Simulation summary

AlMoPtTiW4 (Pm, #6)
functional: r2SCAN
Mo–neighbour distance averaged over the 14 closest atoms: 2.901 Å
W–neighbour distance averaged over the 14 closest atoms: 2.898 Å